[r2SCAN meta-GGA] amorphous InGaZnO4, O atom (bonded to 2 In and 2 Zn; 3.80 Å from the defect) at interstitial H (charge +1; as a hydroxyl; nearest metals Ga at 2.3 Å, Zn at 2.6 Å, In at 2.8 Å, In at 2.9 Å and In at 3.0 Å) (remark: not checked against measurements; a learned potential made the glass; includes a lasting rearrangement of the glass; without the cell's charged background, about 0.2 eV higher per unit of positive charge; with the core hole its sign may differ): initial-state O 1s core-level binding energy shift relative to the O average in the defect-free film = -0.51 eV, initial-state O 1s core-level binding energy shift relative to the same atom in the defect-free structure = -0.43 eV